DFT results

| Formula | Symmetry | System | Functional | Remark | Result |
|---|---|---|---|---|---|
| LaZnAsN | P63mc, #186 | (11-20) face, 8.0 Å thick film | DFT-LDA | - | electronic DOS in a window of about ±0.2 eV centered on the Fermi energy 0.688 states/eV per atom |
| Sc3Ru2NiSn3 | - | (10-10) film, about 13 Å thick (on the ordered crystal's own axes) | HSE | - | electronic DOS in a window of about ±0.2 eV centered on the Fermi energy 0.630 states/eV per atom |
| Y2TeS | R3m | - | MS-PBEl | - | electronic DOS in a window of about ±0.2 eV centered on the Fermi energy 0.178 states/eV per atom; Fermi-surface average of vF 3.246 10⁵ m/s |
| Ti3Fe4Ga | P4/mmm, #123 | (110) face, 8.2 Å thick film | SOGGA | - | electronic DOS in a window of about ±0.2 eV centered on the Fermi energy 0.958 states/eV per atom; spin polarisation near the Fermi level -50.51 %; maximum local spin moment 1.611 μ_B |
| RuFeIr4 | Pmmm, #47 | (110) face, 8.7 Å thick film | TASK | - | electronic DOS in a window of about ±0.2 eV centered on the Fermi energy 0.998 states/eV per atom; spin polarisation near the Fermi level -9.33 %; maximum local spin moment 3.394 μ_B |
| Ga3Al2N3P2 | R3m, #160 | - | r²SCAN | - | electronic DOS in a window of about ±0.2 eV centered on the Fermi energy 0.060 states/eV per atom |
| Ti5AuIn4 | P4/mmm, #123 | (110) face, 8.3 Å thick film | DFT-LDA | - | electronic DOS in a window of about ±0.2 eV centered on the Fermi energy 1.296 states/eV per atom |
| ScGeO | P4/nmm, #129 | (100) face, 9.2 Å thick film | HSE | - | electronic DOS in a window of about ±0.2 eV centered on the Fermi energy 0.112 states/eV per atom |
| MoRuGe4 | P21/m, #11 | (010) face, 7.0 Å thick film | BEEF-vdW | - | electronic DOS in a window of about ±0.2 eV centered on the Fermi energy 0.396 states/eV per atom |
| BaSr2Au6 | - | (10-10) slab, thickness ≈ 7 Å, indexed as {11-20} in the underlying hexagonal cell | DFT-LDA | - | electronic DOS in a window of about ±0.2 eV centered on the Fermi energy 0.268 states/eV per atom |
| CsCuF3 | P4/mbm | (100) surface, 12.9 Å film | GGA-PBEsol | - | electronic DOS in a window of about ±0.2 eV centered on the Fermi energy 0.201 states/eV per atom; spin polarisation near the Fermi level 4.39 %; maximum local spin moment 0.147 μ_B |
| CoNiAs | P-62m, #189 | (10-10) face, 10.4 Å thick film | HSE | - | electronic DOS in a window of about ±0.2 eV centered on the Fermi energy 0.396 states/eV per atom |
| V5Cr3 | P4/mmm, #123 | (110) face, 10.2 Å thick film | r²SCAN | - | electronic DOS in a window of about ±0.2 eV centered on the Fermi energy 1.001 states/eV per atom |
| L10 PtHg | - | (110) face, 8.4 Å thick film | GGA-PBEsol | - | electronic DOS in a window of about ±0.2 eV centered on the Fermi energy 0.379 states/eV per atom |
| Pt7Au2 | P-31m, #162 | (0001) face, 6.9 Å thick film | vdW-DF-C09 | - | electronic DOS in a window of about ±0.2 eV centered on the Fermi energy 1.783 states/eV per atom |
| TiRhCoSn | F-43m, #216 | (110) face, 6.5 Å thick film | rVV10 | not the ground state | electronic DOS in a window of about ±0.2 eV centered on the Fermi energy 0.639 states/eV per atom |
| Ti2W | I4/mmm, #139 | (110) face, 9.0 Å thick film | HSE | - | electronic DOS in a window of about ±0.2 eV centered on the Fermi energy 0.792 states/eV per atom |
| ZrGe | Pnma | (001) surface, 10.7 Å film | HSEsol | - | electronic DOS in a window of about ±0.2 eV centered on the Fermi energy 0.376 states/eV per atom |
| Cr2PdTe6 | P-31m, #162 | 2D sheet, 2-layer | r²SCAN | - | electronic DOS in a window of about ±0.2 eV centered on the Fermi energy 0.357 states/eV per atom; spin polarisation near the Fermi level 14.32 %; maximum local spin moment 3.078 μ_B |
| Y2SnN | P63/mmc, #194 | (11-20) face, 8.7 Å thick film | HSE | - | electronic DOS in a window of about ±0.2 eV centered on the Fermi energy 0.453 states/eV per atom |
| WTiO4 | I41md | (110) surface, 9.5 Å film | HSE | - | electronic DOS in a window of about ±0.2 eV centered on the Fermi energy 0.316 states/eV per atom |
| RhPd5 | Cmmm, #65 | (100) face, 7.7 Å thick film | WC | doubtful | electronic DOS in a window of about ±0.2 eV centered on the Fermi energy 2.147 states/eV per atom |
| Sr3Al2Sn4 | C2/m, #12 | (010) face, 4.5 Å thick film | GGA-PBEsol | - | electronic DOS in a window of about ±0.2 eV centered on the Fermi energy 0.671 states/eV per atom |
| Ti4Fe | I4/m | (100) surface, 14.1 Å film | HSE | - | electronic DOS in a window of about ±0.2 eV centered on the Fermi energy 0.651 states/eV per atom |
| BaCuSi | P-6m2 | (11-20) surface, 10.3 Å film | AM05 | - | electronic DOS in a window of about ±0.2 eV centered on the Fermi energy 0.750 states/eV per atom |
| Au5Ag4Al | P4/mmm, #123 | (110) face, 8.3 Å thick film | v2-sregTM | doubtful | electronic DOS in a window of about ±0.2 eV centered on the Fermi energy 0.259 states/eV per atom |
| CaAg4ZnGa2 | R-3m, #166 | (10-10) face, 6.4 Å thick film | HSE | doubtful | electronic DOS in a window of about ±0.2 eV centered on the Fermi energy 0.310 states/eV per atom |
| LaPdGaAl2 | - | (100) film, about 9 Å thick ({100} on the underlying tetragonal axes), with In for the outermost Al | r²SCAN | - | electronic DOS in a window of about ±0.2 eV centered on the Fermi energy 0.682 states/eV per atom |
| V2RhPt3 | Pmm2, #25 | (110) face, 4.4 Å thick film | GGA-PBEsol | - | electronic DOS in a window of about ±0.2 eV centered on the Fermi energy 0.936 states/eV per atom |
| Ti5CN4 | I4/mmm, #139 | - | HSE | - | electronic DOS in a window of about ±0.2 eV centered on the Fermi energy 0.310 states/eV per atom |
| NiTeS | P3m1, #156 | 2D sheet, 4-layer | HSE06+D3(BJ) | - | electronic DOS in a window of about ±0.2 eV centered on the Fermi energy 0.330 states/eV per atom |
| RuCuZn2 | R-3m, #166 | - | r²SCAN | doubtful | electronic DOS in a window of about ±0.2 eV centered on the Fermi energy 0.468 states/eV per atom |